| crystal | case | theory | remark | core-level Ga 2p3/2 binding-energy shift (relative to the substrate's own line) [eV] |
|---|---|---|---|---|
| clean amorphous InGaZnO4 | surface Ga atom (bonded to 4 O, and to Cl of the adsorbate; 1.8 Å below the adsorbate-free surface's top heavy atom) beside intact adsorbed SiHCl3, areal coverage of 0.86 per square nanometer | HSE06 ΔSCF on r2SCAN+rVV10 geometries | its lab check passed, but had no case like this; one small patch, and a learned potential made the glass; partly dissociated, with a bond stretched by over 18%; at best metastable, as a reacted form is lower | 0.10 |